Simulation summary

1. isolated Co⁰–Te⁰ atom pair, Co → Te (at rest), vs. E_lab, classical scattering on the repulsive part of V(r), lowest state found: scalar-relativistic r²SCAN (remark: not checked against measurements) nuclear stopping cross-section Sn(E) at E = 146 eV 276 eV Å², nuclear stopping cross-section Sn(E) at E = 439 eV 529 eV Å², nuclear stopping cross-section Sn(E) at E = 1462 eV 953 eV Å², nuclear stopping cross-section Sn(E) at E = 4386 eV 1520 eV Å²
2. (11-27)[1-100] STGB in hcp Ti: r2SCAN meta-GGA (remark: this method missed its lab check; a lower structure may exist; may depend on the cell's size) interfacial energy of the grain boundary 0.78 J m⁻², interfacial excess volume per unit area 0.00 angstrom
3. amorphous ternary oxide containing gallium and zinc in a mole ratio of 5 to 1, Ga atom (bonded to 5 O; 3.87 Å from the defect) at an O vacancy holding one H (charge +1; as H on metal; the missing O was bonded to 2 Ga and 1 Zn; nearest metals Ga at 1.9 Å, Ga at 2.0 Å, Ga at 3.2 Å, Ga at 3.3 Å and Zn at 3.5 Å): r2SCAN meta-GGA (remark: such values missed their lab check; a learned potential made the glass) C_Q(⁷¹Ga) 7.7 MHz, quadrupole asymmetry parameter η 0.87
4. amorphous WO3, OH coverage 4.1 nm⁻² (native WOx model), reaction O-H* + Ru(tmm)(CO)3 → O-Ru(CO)3(tmm·H)* (Ru(tmm)(CO)3 = tricarbonyl(trimethylenemethane)ruthenium), simulation cell cross-section 1.46 nm²: r²SCAN+rVV10 (remark: one patch of a glass that a learned potential made) length of the new H-C bond in the product 1.09 angstrom, length of the new Ru-O bond in the product 2.11 angstrom
5. adsorbate-free Ru(0001), Si atom (in ClSi; bonded to Cl, and to 3 Ru of the surface) of reacted SiCl2 (split into ClSi (on Ru) and Cl (on Ru)), at a coverage of 0.99/nm²: PBEsol ΔSCF on r²SCAN+rVV10 geometries (remark: its lab check passed, but had no case like this; other products may be lower) Si 2p3/2 core-level binding energy (CLBE, Fermi-level reference, aligned to one measured peak) 99.51 eV
6. bixbyite In2O3 [Ia-3, cubic], F(i)-H(i) pair, ground-state structure at each charge state q: HSEsol (remark: not checked against measurements) lowest principal elastic dipole moment at charge 0 (positive sign: defect expands the lattice) 6.0 eV, intermediate eigenvalue of the elastic dipole tensor in charge state 0 (positive for lattice expansion) 11.5 eV, maximum eigenvalue of the elastic dipole tensor Pij for q = 0 (positive = expansive) 14.6 eV
7. zinc-blende GeSi [F-43m, cubic], Zn(i) defect, ordered model, charge q = 0: PBEsol (partly with r²SCAN force constants) + T-matrix and Boltzmann transport (remark: the same calculation in r2SCAN missed its lab check; from a small supercell, whose images affect the defect strongly; the real, disordered material conducts heat much less well) lattice thermal conductivity κL (300 K, 1e17 defects/cm³) 108 W m⁻¹ K⁻¹, phonon heat conductivity for 1 × 10¹⁸ defects per cubic centimetre at 300 K 105 W m⁻¹ K⁻¹, phononic thermal conductivity at 300 K with 1 × 10¹⁹ defects per cubic centimetre 84.6 W m⁻¹ K⁻¹, phonon thermal conductivity at 300 K and a defect density of 1 × 10²⁰ cm⁻³ 46.5 W m⁻¹ K⁻¹, phonon thermal conductivity at 300 K and a defect density of 1 × 10²¹ cm⁻³ 18.6 W m⁻¹ K⁻¹
8. InGaZnO4 [P2/m, monoclinic], Mg(Zn)-F(i) pair, Ga and Zn ordered in rows, charge 0, spin 1/2, about C1 symmetry, nucleus: F with 1 Ga at 1.85 Å and 1 Mg at 1.88 Å, part of the defect, 2.26 Å from the atom with the most spin: PBEsol on HSE06 geometries (remark: a lower, rearranged state exists) integrated spin magnetization in the atom's Voronoi volume 0.041 electrons
9. reaction Sc(cyclo[CCHCHCHCH])* → Sc* + cyclo[CCHCHCHCH]* on Al/Sc-terminated Al3Sc(111) precovered with 10.3 N per nm², cell cross-section 1.16 nm^2: r²SCAN+rVV10//rev-vdW-DF2 (remark: this method puts whole depositions too far uphill; the surface itself rearranges; the layer rearranges into a higher form than its reference, and a lower one may exist; may include a further rebuilding of the surface) ΔE of reaction with adsorbates at infinite separation -0.20 eV
10. amorphous ternary oxide containing indium and gallium in a mole ratio of 1 to 2, Ga atom (neighbours O at 1.80, 1.86 and 1.89 Å; nearest metal Ga at 2.92 Å; 1.84 Å from the defect) with the most spin in its sphere at an O vacancy (charge +1; the missing O was bonded to 1 In and 3 Ga; nearest metals Ga at 1.8 Å, Ga at 1.8 Å, Ga at 2.3 Å, In at 2.8 Å and Ga at 3.1 Å): LAK on r²SCAN geometries (remark: a learned potential made the glass; this form is never the stable one in HSE06) site-projected s spin magnetisation (PAW sphere) 0.112 electrons, np↑ − np↓ within the atomic PAW sphere 0.112 electrons, local d spin magnetization in the PAW sphere 0.006 electrons
11. Se-site NO substitutional in a freestanding trigonal-prismatic (2H) MoSe2 monolayer: r²SCAN+rVV10 lowest-energy charge state for a mid-gap Fermi level 0.00 e
12. a-HfO2 with a surface OH coverage of 6.7 per nm², reaction O-H* + HfCp(NMe2)3 → O-Hf(C5H5)(NMe2)2* + HNMe2 (HfCp(NMe2)3 = (cyclopentadienyl)tris(dimethylamido)hafnium) at a full inhibitor layer of butanethiol (bound by BuSH + OH* → C4H9S* + H2O; 3.3 per nm²), surface cell area 1.19 nm², p = 10 Pa: transition-state theory on r²SCAN+rVV10 (remark: not checked against measurements; one patch of a glass that a learned potential made; with estimated vibrations) log10(net TOF / s⁻¹) at 150 °C, without competing reactions -12.5, log10(net TOF / s⁻¹) at 250 °C, without competing reactions -10.8, log10(net TOF / s⁻¹) at 350 °C, without competing reactions -9.6
13. F atom transfer from adsorbed SiHF2 to the Si-terminated CoSi2(111) surface, leaving SiHF*: harmonic transition-state theory on optB88-vdW//rev-vdW-DF2 (remark: the same calculation in rev-vdW-DF2 missed its lab check on barriers) log₁₀ of the forward rate constant kf (s⁻¹) at 200 °C 7.2, log₁₀ of the forward rate constant kf (s⁻¹) at 300 °C 8.1, log₁₀ of the forward rate constant kf (s⁻¹) at 400 °C 8.8, log10 of the site-normalized backward rate constant in s⁻¹ at unit coverages, 300 °C 10.4
14. α-quartz SiO2 [P3221], vacancy of O, charge -1, spin 1/2, about C1 symmetry, nucleus: Si with 3 O at 1.67 to 1.70 Å and 1 Si at 2.43 Å, with the most spin: HSE06 hybrid DFT (remark: a lower, rearranged state exists) integrated spin magnetization in the atom's Voronoi volume 0.379 electrons, l = 0 projected spin population in the atom's PAW sphere 0.070 electrons, Np↑ − Np↓ in the atom's PAW sphere 0.077 electrons, d-projected spin magnetization within the atom's PAW sphere 0.019 electrons
15. cleavage of the Ge–Si bond by aqueous F⁻ in the Ge(GeH3)2(OH)-SiH3 cluster model of SiGe, adduct-free direct pathway, 1 M etchant, 3 added explicit waters: LC-ωPBE-D3(BJ)/SMD//B3LYP-D4 (remark: this method missed its lab check; the change with temperature is unreliable; ωB97M-V's barriers for Ge and SiGe are far above those from measured etch rates) log10 of the pseudo-first-order Eyring rate constant per bond in s⁻¹ at 80 °C and 1 mol/L etchant -11.8
16. (0001) face of beta-Si3N4 carrying 6.0 NH2 sites and 6.0 NH sites per nm², band of the rock of NH2 bonded to Hf and Si (mixed with the twist of NH2 bonded to Hf and Si; one mode per cell) at the reacting site before the step N-HfCl3* + NH3 → N-HfCl2(NH2)* + HCl (earlier: HfCl4 binds at N-H and loses Cl as HCl), supercell cross-section 1.5 nm²: rev-vdW-DF2 (remark: not checked against measurements; less sure, as it couples to atoms that were held) IR intensity per cell with the field normal to the surface 1.7 km/mol